DFT results

According to PET-MAD-S 1.6 (machine-learned potential), W substituting for Ti in NiAs-type TiSe (P63/mmc) (1 in 18) has a substitution energy of 3.32 eV.

At the PET-OMat-S (machine-learned potential) level, La4CoTe2(1 0 0) surface (I4/mmm) (7.3 Å slab) shows a surface energy of 0.41 J/m².

At the mTASK level, Ge substituting for Sb in SbSeCl (R-3m) (1 in 8) shows a net spin moment of the cell of 0.996 μB and a largest spin moment on one atom of 0.248 μB.

At the v2-sregTM level, a neutral Rh vacancy (site 2 of 2) in RhBi2 (P-1) (24-atom cell) shows a density of states within about 0.4 eV of the Fermi level of 0.386 states/eV per atom.

According to PBEsol+DMFT, MgRhCo2C (Pmmm) has a largest lasting moment of a d shell in the paramagnet of 0.525 μB and a largest instantaneous moment of a d shell of 1.479 μB.

According to optB88-vdW, CsMnInCl6(11-20) surface (P312) (6.5 Å slab) has a magnetic moment of 0.56 μB per atom.

According to HSE06, the point defect Se_Br (4-fold site) in RbCu2Br3 (Cmcm) (substituted fraction x = 1/12) has a calculated widest gap near the Fermi level of 1.937 eV, a calculated gap between filled and empty levels of 1.064 eV, a net spin moment of the cell of 1 μB and a largest spin moment on one atom of 0.218 μB.

According to LAK, MnReIr8 (P4/m) (remark: doubtful: it includes the strain energy of another functional's geometry) has an energy of mixing from MnIr4 and ReIr4 in the I4/m structure of -1.238 meV/atom.